Calculated properties

With r2SCAN, we obtain for orthorhombic B4 Ca1 Ir6 Y1 [Pmmm] (remark: metallic, and in good metals electrons carry most of the heat) a bulk over shear modulus of 1.77, a longitudinal sound speed of 5.65 km/s, a transverse sound speed of 3.21 km/s, a mean sound speed of 3.57 km/s, a Debye temperature of 448 K and a minimum lattice thermal conductivity of 1.2 W/(m K).
Calculations on hexagonal Ba1 Br1 H1 O1 [P63mc] with HSE06 yield a calculated least direct gap of 5.84 eV, a calculated band gap with spin-orbit coupling of 5.68 eV and a calculated least direct gap with spin-orbit coupling of 5.68 eV.
Calculations on Li2In2GeSe6 [Cc] with r2SCAN+rVV10 yield an elastic constant (C46) of -1.4 GPa.
With r2SCAN, we obtain for V6C3N [R3] a states at the Fermi level of 0.70 per eV per atom.
With r2SCAN+U shifted to the HSE06 gap, we obtain for rhombohedral C2 Fe1 Fr1 O6 [R-3] an onset of direct absorption at 1 per μm of 3.60 eV, a calculated onset above band gap of 0.08 eV, an onset of direct absorption at 10 per μm of 3.72 eV, a direct absorption at 589 nm of 0.00 per μm and an efficiency of an ideal solar cell 0.5 μm thick by direct absorption of 0.9 %.
With r2SCAN, we obtain for tetragonal Mn1 Ni9 Ta2 [P4/mmm] a states at Fermi level with spin-orbit coupling of 0.18 per eV per atom and a cohesive energy with spin-orbit coupling of 5.22 eV/atom.
Calculations on monoclinic Ca1 O6 Si2 V1 [C2/c] with r2SCAN+U shifted to the HSE06 gap yield a refractive index at 589 nm (at 14° from a) of 1.75, a refractive index at 589 nm (along b) of 1.77 and a refractive index at 589 nm (at 29° from c) of 1.79.
With HSE06, we obtain for LiBe2AlSe4 [I-42m] a calculated least direct gap of 3.65 eV, a calculated band gap with spin-orbit coupling of 3.51 eV and a calculated least direct gap with spin-orbit coupling of 3.51 eV.
Calculations on AlSbO3 [R-3] with r2SCAN+rVV10 yield an electrons per atom (filled shells, O 2p) of 5.1 and a band centre from the valence band top (filled shells, O 2p) of -3.41 eV.
Calculations on monoclinic Ca1 Ge1 O5 Pd1 [C2/c] with r2SCAN (remark: elastically unstable) yield a density of 5.16 g/cm³.
Calculations on tetragonal Ag9 Ga1 In2 [P4/mmm] with r2SCAN yield a states at the Fermi level per eV per atom of its element (Ag 4d) of 0.053, a states at the Fermi level per eV per atom of its element (In 5s) of 0.13, a states at the Fermi level per eV per atom of its element (In 5p) of 0.59, a states at the Fermi level per eV per atom of its element (Ga 4s) of 0.11 and a states at the Fermi level per eV per atom of its element (Ga 4p) of 0.69.
With r2SCAN+rVV10, we obtain for triclinic F10 Sb1 V1 [P-1] a mean Bader charge (V) of 2.59 e, a mean Bader charge (Sb) of 3.40 e and a mean Bader charge (F) of -0.60 e.
With r2SCAN, we obtain for hexagonal Al1 Hf1 Zn1 [P-6m2] a states at the Fermi level of 0.31 per eV per atom.
Calculations on cubic Hf1 Ir1 Mg1 Pt1 [F-43m] with r2SCAN yield an interband ε2 (3 eV) of 9.1 and an interband ε2 (5 eV) of 11.
With r2SCAN, we obtain for cubic Be1 Ni1 [Pm-3m] a plasma frequency of 6.59 eV, a rms Fermi velocity of 4.91 ×10⁵ m/s and a resistivity times mean free path of 7.48 ×10⁻¹⁶ Ω m².
Calculations on tetragonal Hf1 Rh1 Zr1 [P4/mmm] with r2SCAN yield an electrons outside the atoms per formula unit of 0.19.
Calculations on CsMn(SeO4)2 [C2/m] with r2SCAN yield an electron effective mass of 2.70 electron masses.
Calculations on triclinic K1 Ni1 O8 Se2 [P-1] with HSE06 yield a calculated least direct gap of 2.31 eV.
Calculations on orthorhombic Cu3 Ga1 Zr2 [Fmmm] with r2SCAN yield a mean Bader basin volume (Zr) of 14.6 Å³, a mean Bader basin volume (Cu) of 16.0 Å³ and a mean Bader basin volume (Ga) of 17.7 Å³.
Calculations on CPO2NF2 [I-4] with r2SCAN+rVV10 yield a quadrupole coupling size (N) of 3.04 MHz and a highest NQR line (N) of 2.52 MHz.
Calculations on AgBi2NpO8 [P-1] with r2SCAN yield an electrons per atom (filled shells, Ag 4d) of 9.1, a band centre from the valence band top (filled shells, Ag 4d) of -4.37 eV, an electrons per atom (filled shells, Bi 6s) of 1.7, a band centre from the valence band top (filled shells, Bi 6s) of -8.21 eV, an electrons per atom (filled shells, Bi 6p) of 1.2 and a band centre from the valence band top (filled shells, Bi 6p) of -3.84 eV.
With r2SCAN+rVV10, we obtain for Tl2Cu2TiTe4 [C222] a distance to the next valence band of 0.46 eV.
With r2SCAN, we obtain for monoclinic N4 Na2 Np1 Pu1 [P2/m] a site moments (Np) of 1.33 μB and a site moments (Pu) of 3.55 μB.
Calculations on tetragonal Al1 Ga5 In1 [P4/mmm] with r2SCAN yield a volume of 20 Å³ per atom.
Calculations on cubic Ce1 Mg1 Ni4 [F-43m] with r2SCAN yield a states at the Fermi level per eV per atom of its element (Ce 5d) of 0.13, a states at the Fermi level per eV per atom of its element (Ce 4f) of 0.29 and a states at the Fermi level per eV per atom of its element (Ni 3d) of 0.27.
Calculations on monoclinic Ca4 Pb1 S5 [C2/m] with r2SCAN shifted to the HSE06 gap yield a refractive index at 589 nm (along b) of 2.43, a refractive index at 589 nm (at 56° from a) of 2.43 and a refractive index at 589 nm (at 27° from c) of 2.45.
With r2SCAN, we obtain for tetragonal Au3 Mg2 Zn1 [P4/mmm] an absorption of a small sphere in water (400 to 700 nm) of 8.0 μm²/μm³ and an absorption of a small sphere in water (700 to 1350 nm) of 2.5 μm²/μm³.
With r2SCAN+U, we obtain for monoclinic Ca1 Co1 O6 Te1 [Cc] an effective density of valence states at 300 K of 3.3e+20 per cm³, a distance to the next valence band of its spin of 0.03 eV and a distance to the valence top of the other spin of 0.14 eV.
With r2SCAN+U, we obtain for Li5Mn3Fe2O10 [P-1] an electron effective mass of 6.70 electron masses.
Calculations on rhombohedral Ag2 Cl6 Sn1 [R-3] with r2SCAN+rVV10 yield an electron effective mass of 0.71 electron masses.
Calculations on tetragonal Rh2 Ta1 Ti1 [P4/mmm] with r2SCAN yield an interband ε2 (3 eV) of 21 and an interband ε2 (5 eV) of 16.
Calculations on tetragonal Ag4 Eu1 In8 [I4/mmm] with r2SCAN yield a field gradient Vzz (Ag) of -1.66 ×10²¹ V/m² and a field gradient's asymmetry (Ag) of 0.43.